Calculated properties

crystal, symmetry, case, functional, remark, result
trigonal Al5InP4Sb2, "P3m1, No. 156", "neutral indium on the phosphorus site (site 4 of 4), periodic cell with 48 atoms", HSE06, -, D(E) averaged from about 0.4 eV below to about 0.4 eV above EF 0.128 states/eV per atom
CaCu5-type Ni5Yb, -, "platinum atom occupying a nickel lattice site (8-fold site), site fraction 1/30", SOGGA, 4f moments left out, D(E) averaged from about 0.4 eV below to about 0.4 eV above EF 1.449 states/eV per atom; spin polarization around the Fermi energy -33.26 %; net magnetic moment of the simulation cell (spin only) 11.55 Bohr magnetons; largest local magnetic moment (spin contribution) 0.462 Bohr magnetons
fcc palladium, -, "substitutional platinum atom, site fraction 1/27", vdW-DF-cx, -, D(E) averaged from about 0.4 eV below to about 0.4 eV above EF 1.786 states/eV per atom
hexagonal CuAuZr, "P-6m2, No. 187", "cadmium atom occupying a copper lattice site, site fraction 1/12", HSE12s, -, D(E) averaged from about 0.4 eV below to about 0.4 eV above EF 0.520 states/eV per atom
hexagonal Al3PdHf2, "P63/mmc, No. 194", "neutral aluminum on the hafnium site, periodic cell with 36 atoms", HSEsol, -, D(E) averaged from about 0.4 eV below to about 0.4 eV above EF 0.526 states/eV per atom
rocksalt gallium telluride, "Fm-3m, No. 225", -, r2SCAN+SOC, -, D(E) averaged from about 0.4 eV below to about 0.4 eV above EF 0.376 states/eV per atom
SrCa2ZnN, P4/mmm, -, PBEsol, -, D(E) averaged from about 0.4 eV below to about 0.4 eV above EF 0.702 states/eV per atom
trigonal Ga2Pt2SrBa, "P-3m1, No. 164", "potassium atom occupying a barium lattice site, site fraction 1/4", r2SCAN+SOC, -, D(E) averaged from about 0.4 eV below to about 0.4 eV above EF 0.592 states/eV per atom
Sc4As3Te, P63/mmc, -, AM05+SOC, -, D(E) averaged from about 0.4 eV below to about 0.4 eV above EF 0.320 states/eV per atom
Sr2ZnGa4Ge3, P-4m2, -, PBEsol, -, D(E) averaged from about 0.4 eV below to about 0.4 eV above EF 0.287 states/eV per atom
tetragonal Ni5TiSi, "P4/mmm, No. 123", -, LDA, -, D(E) averaged from about 0.4 eV below to about 0.4 eV above EF 0.397 states/eV per atom
orthorhombic Cu9NiPt2, "Cmmm, No. 65", "neutral copper-site vacancy (site 3 of 4), periodic cell with 24 atoms", r²SCAN, -, D(E) averaged from about 0.4 eV below to about 0.4 eV above EF 0.585 states/eV per atom
trigonal Pd2Si (palladium silicide), "P31m, No. 157", -, HSEsol, -, D(E) averaged from about 0.4 eV below to about 0.4 eV above EF 0.171 states/eV per atom
tetragonal NiZrSi, "P4/nmm, No. 129", -, PBEsol, -, D(E) averaged from about 0.4 eV below to about 0.4 eV above EF 0.652 states/eV per atom
tetragonal CuSr2Ba2, "P4/mmm, No. 123", -, PBEsol, -, D(E) averaged from about 0.4 eV below to about 0.4 eV above EF 1.104 states/eV per atom
rhombohedral Co3ZrB2, "R-3m, No. 166", "vanadium atom occupying a zirconium lattice site (site 1 of 2), site fraction 1/6", v2-sregTM, -, D(E) averaged from about 0.4 eV below to about 0.4 eV above EF 0.524 states/eV per atom; spin polarization around the Fermi energy -1.04 %; net magnetic moment of the simulation cell (spin only) 1.015 Bohr magnetons; largest local magnetic moment (spin contribution) 0.984 Bohr magnetons